DFT results

Compound; Space group; Functional; Result; experimental value
MgCr2O4; Cmcm; r²SCAN+U; "elastic tensor component C11 401 GPa; elastic tensor component C12 109 GPa; elastic tensor component C13 71.0 GPa; elastic tensor component C22 389 GPa; elastic tensor component C23 145 GPa; elastic tensor component C33 385 GPa"; -
CrPaCl6; C2/m; r²SCAN+U+rVV10; ΔEf -1.8 eV per atom; -
Ru2Rh; C2/m; r²SCAN; "elastic tensor component C11 558 GPa; elastic tensor component C12 181 GPa; elastic tensor component C13 239 GPa; elastic tensor component C22 572 GPa; elastic tensor component C23 191 GPa; elastic tensor component C33 523 GPa"; -
Zr6TaIn5; Cmmm; r²SCAN; "avg. Bader vol. (Zr) 18.0 Å^3; avg. Bader vol. (Ta) 24.6 Å^3; avg. Bader vol. (In) 25.7 Å^3"; -
half-Heusler ZrIrAs; F-43m; r²SCAN; "B/G 2.51; longitudinal wave speed cL 5.01 km/s; transverse speed of sound 2.56 km/s; mean sound speed 2.86 km/s; Debye temperature TD 319 K; minimal lattice thermal conductivity (k_min) 0.79 W/mK"; -
α-NiS; P63/mmc; r²SCAN; "largest magnetic moment from the spin density integrated over an atomic sphere 1.21 Bohr magnetons; avg. spin splitting (VBM − 1 eV to VBM) 0.176 eV; mean spin-splitting energy over the first 1 eV of the unoccupied bands 0.13 eV; relative energy of the lowest-lying non-altermagnetic spin structure (lowest altermagnet taken as zero) 111 meV per magnetic atom"; ordered moment = 1.7 μB (hexagonal, for Ni, neutron diffraction)
C7H6CuIN4; P-1; r²SCAN+rVV10; "valence-band hole effective mass at an angle of 15° to a 2.7 mₑ; m*h (16° off [11−1]) 5.6 mₑ; m*h (13° off [111]) 16 mₑ"; -
HfMn6Sn6; P6/mmm; r²SCAN; "per-atom electron population of the occupied Sn(5p) states 3.0; Sn 5p-band center vs. EF (occupied states) -3.40 eV"; -
Ca5(BO3)3F; Cm; r²SCAN; "pressure coefficient of the band gap dE_g/dP 56.9 meV/GPa; calculated derivative of the band gap with respect to ln V -5.47 eV; calculated hydrostatic deformation potential of the lowest direct gap (dE/d ln V) -5.47 eV; bulk modulus −V(∂P/∂V) 96.0 GPa"; -
CuFeCr2O7; P1; r²SCAN+U; "ΔE_hull 90 meV atom⁻¹; ρ 4.33 g/cc"; -
Cs2MoI4Cl2; P-1; r²SCAN+U+rVV10; "ΔE_hull 92 meV atom⁻¹; ρ 4.59 g/cc; ΔEf with SOC -1.214 eV per atom"; -
Mg3CuIn; C2/m; r²SCAN; "imaginary part of the interband dielectric function at 3 eV 8.2; imaginary part of the interband dielectric function at 5 eV 2.1"; -
Sr3Fe2OsO9; P-3m1; HSE; "maximum absolute site-projected moment within Fe spheres 3.89 Bohr magnetons; maximum absolute site-projected moment within Os spheres 0.86 Bohr magnetons"; -
CoP4O11; P21/c; r²SCAN+U; "electron DOS mass mde 13 mₑ; Nc at 300 K 1.1e+21 cm⁻³; energy distance to the next-lowest conduction band with the same spin orientation 0.00 eV; exchange splitting between the conduction band minima of the two spin channels 0.75 eV; hole effective mass mh* 9.4 mₑ; density of states effective mass of holes 8.9 mₑ"; -
MgNi; Pm-3m; r²SCAN; "avg. Bader charge (Mg) 1.56 e; avg. Bader charge (Ni) -1.56 e"; -
BiSnF5; Cm; r²SCAN shifted to the HSE06 gap; "index of refraction at 589 nm along a principal axis tilted 18° from a 1.83; n (λ = 589 nm, E at 41° to c) 1.87; nb(589 nm) 1.90"; -
LaMg2AuGa; I4mm; r²SCAN; average volume per atom 23 Å3/atom; -
CuSnIrS4; Imma; r²SCAN; bulk modulus K 96 GPa; -
La2Ir4Ge3P; P-4m2; r²SCAN; "electric field gradient (EFG) Vzz at lanthanum nuclei -2.05 ×10²¹ V/m²; EFG asymmetry parameter η at the La site 0.10; La quadrupolar coupling constant CQ (absolute value) 10.2 MHz; highest nuclear quadrupole resonance frequency of lanthanum 2.19 MHz; electric field gradient (EFG) Vzz at phosphorus nuclei -2.33 ×10²¹ V/m²; EFG asymmetry parameter η at the P site 0.00"; -
Cs2CrPu2Se6; C2/m; r²SCAN+rVV10; average volume per atom 33 Å3/atom; -
Ca2Ni3IrSb4; P-4m2; r²SCAN; "imaginary part of the interband dielectric function at 3 eV 9.6; imaginary part of the interband dielectric function at 5 eV 7.6"; -
AsTe5; Cmmm; r²SCAN+rVV10; "lightness (L*) 93; CIELAB a* 0.00; b* coordinate in CIELAB colour space 0.00; C* (CIELAB color) 0.00"; -
ZrTi2Ga4; I4/mmm; r²SCAN; "PDOS(EF) of zirconium 4d orbitals per eV per atom of Zr 0.90; PDOS(EF) of titanium 3d orbitals per eV per atom of Ti 1.30; PDOS(EF) of gallium 4s orbitals per eV per atom of Ga 0.011; PDOS(EF) of gallium 4p orbitals per eV per atom of Ga 0.16"; -
Y5MgAu6; Immm; r²SCAN; bulk modulus K 84 GPa; -